First-principles data

Within ωB97M-V//r2SCAN+rVV10, EtCOOH adsorbed on Si(100)-(2×1), with one Cl on each dimer atom (coverage 0.85 per nm², reacted: 1 of its O on 1 Si, 1 of its C on 1 Si, inserted into a surface bond, and in the surface 1 Si-Si bond opened) (remark: not checked against measurements; other products may be lower) is found to have an energy of reactive adsorption from the gas phase, negative for exothermic adsorption of -0.67 eV.

B on In's site in zinc-blende InAs in F-43m (with the pure elements as reservoirs) was studied in rev-vdW-DF2 with HSE06 band edges (remark: not checked against measurements), where its formation energy with the Fermi level at midgap equals 1.45 eV and its favored charge state for the Fermi level at the gap center equals 0.00 e.

The reaction O-H* + Ru(tmm)(CO)3 → O-Ru(CO)3(tmm·H)* (Ru(tmm)(CO)3 = tricarbonyl(trimethylenemethane)ruthenium) at a full inhibitor layer of (dimethylamino)trimethylsilane (bound by SiMe3(NMe2) + H* → SiC3H9* + C2H7N; 2.5 per nm²), less one molecule per cell, on amorphous HfO2 with 6.7 OH/nm² (lateral cell area: 1.19 nm²) was studied in optB88-vdW//r2SCAN+rVV10 (remark: not checked against measurements; one patch of a glass that a learned potential made), where its transition-state level, with the zero of energy at the separated reactants equals 0.90 eV, its surface reaction barrier starting from the adsorbed state equals 1.86 eV, its inhibitor-induced shift in transition-state energy (inhibited minus uninhibited surface, each at its best site) equals 0.64 eV and its reaction energy from the separated reactants to the adsorbed products equals -0.36 eV.

Within HSE06 on r2SCAN geometries, GaAs (F-43m) at a substitutional Si doping level of 8.1×10²⁰ cm⁻³ (As-site dopant fraction x = 3.7%) (periodic dopants in the neutral charge state, lattice vectors of the r2SCAN-relaxed undoped host, spin-orbit effects omitted) (remark: not checked against measurements) is found to have a host-core-aligned shift of the valence band maximum (VBM) with doping of 0.158 eV, a Bloch character retained by the valence band edge of 94 %, a Si character at the top of the valence band of 5.0 %, an EC(doped) − EC(undoped) with the host cores aligned of 0.089 eV, a CBM spectral weight of 95 % and a Si character of the CBM of 0.6 %.

Within HSE06, a Si atom (bonded to 1 F at 1.60 Å and 3 Si at 2.34 to 2.40 Å; bonded to the added F; 1.4 Å into the Si from the interface) at a Si dangling bond (backed by three Si) with added F (charge 0; 0.6 Å into the Si from the interface) in a stack of SiO2/Si(001) system with nitrogen incorporation (remark: one small model of the interface) is found to have a ground-state intrinsic atomic orbital (IAO) charge on the silicon atom of 0.63 e.

CHC(CF)O* dissociation to CHC(C)O* + F* at the (111) surface of copper was studied in rev-vdW-DF2, where its TS C···F distance (bond cleavage) equals 2.03 Å, its TS imaginary mode frequency with a frozen slab (absolute value) equals 258 1/cm, its q_ads(TS), net Bader charge equals -1.37 e and its ΔE_ZPE‡ for the forward reaction equals -0.08 eV.

gaseous RuI3 (name: ruthenium triiodide) was studied in ωB97M-V//ωB97X-D3(BJ) (remark: not checked against measurements; probably a little low, as the bonds to iodine come out too short), where its EA_vert equals 3.29 eV and its negative-ion vertical detachment energy equals 4.27 eV.

N on Ge's site in diamond-cubic Ge in Fd-3m (net spin 1 μB at charge 0 and 0 μB at charge -1, in a metastable form at charge 0) was studied in DD-r2SCAN, where its charge-state transition level (0/1−) referenced to the VBM equals 0.33 eV and its charge-state transition level (0/1−) under the CBM equals 0.37 eV.

Within r²SCAN, an O atom (bonded to 1 In, 1 Ga and 2 Zn at 1.85 to 2.19 Å) in InGaZnO4 (amorphous, low density, 5.24 g/cm³) (quenched structure 5, no defects) (remark: such values missed their lab check; a learned potential made the glass) is found to have a C_Q(¹⁷O) of -2.34 MHz and an EFG asymmetry parameter η of 0.45.

scandium rhodium boride (Sc3Rh5B2) in P4/mbm (crystal structure from r2SCAN) was studied in r2SCAN + spin-orbit coupling + Boltzmann transport with a constant mean free path (remark: not checked against measurements), where its transverse Lorentz-force magnetoresistance Δρ/ρ (mean over three axes, B × MFP = 100 T nm) equals 3.8 %, its transverse Lorentz-force magnetoresistance Δρ/ρ (mean over three axes, B × MFP = 1000 T nm) equals 87 %, its longitudinal orbital MR (three-axis average, field × mean free path = 100 T nm) equals 1.6 % and its longitudinal orbital MR (three-axis average, field × mean free path = 1000 T nm) equals 27 %.

gaseous Hf(MeCp)2Me (name: methylbis(methylcyclopentadienyl)hafnium) was studied in binary-encounter-Bethe (BEB) theory on Hartree-Fock orbitals with an ωB97M-V threshold (remark: not checked against measurements; Hartree-Fock's electronic state may differ from DFT's), where its electron collisional ionisation rate coefficient in a Maxwellian plasma with kT_e = 2 eV equals 2.8e-15 m³/s, its electron collisional ionisation rate coefficient in a Maxwellian plasma with kT_e = 3 eV equals 1.3e-14 m³/s, its electron collisional ionisation rate coefficient in a Maxwellian plasma with kT_e = 5 eV equals 6.2e-14 m³/s and its electron collisional ionisation rate coefficient in a Maxwellian plasma with kT_e = 10 eV equals 2.7e-13 m³/s.

Within ωB97M-V//ωB97X-D3(BJ), the gas-phase dissociation Al(OAc)3 → Al(OAc)2 + OAc (remark: not checked against measurements) is found to have a BDE at 0 K of 6.20 eV.